Simulation summary

Cd4Hg2SSe5 (P3m1), -0.5% uniaxial strain along [0001]; r2SCAN; unit-cell edge length a: 4.333 angstrom; lattice constant c: 21.07 angstrom; mass per unit volume: 6.194 g/cc; avg. NN distance rNN: 2.633 angstrom; d_min(Hg–first shell): 2.611 angstrom; maximum first-shell Hg–neighbour separation r_max: 2.685 angstrom
ordered LiTa0.5Nb0.5O3 (R-3, rhombohedral), uniaxial strain ∥ [11-20]: -1.5%; PBE; unit-cell edge length a: 5.198 angstrom; lattice constant c: 13.92 angstrom; mass per unit volume: 5.920 g/cc; avg. NN distance rNN: 1.986 angstrom; d_min(Nb–first shell): 1.986 angstrom; maximum first-shell Nb–neighbour separation r_max: 1.998 angstrom
AlScSi2O7 (C2, monoclinic), (100)-plane biaxial strain: -1.5%; PBE; unit-cell edge length a: 6.415 angstrom; b: 8.103 angstrom; lattice constant c: 4.565 angstrom; mass per unit volume: 3.433 g/cc; avg. NN distance rNN: 1.698 angstrom; d_min(Al–first shell): 1.903 angstrom
ZnSiN2 (R3m, rhombohedral), (0001)-plane biaxial strain: +1.2%; PBEsol; unit-cell edge length a: 3.095 angstrom; lattice constant c: 15.40 angstrom; mass per unit volume: 4.737 g/cc; avg. NN distance rNN: 1.787 angstrom; d_min(Zn–first shell): 1.939 angstrom; maximum first-shell Zn–neighbour separation r_max: 2.098 angstrom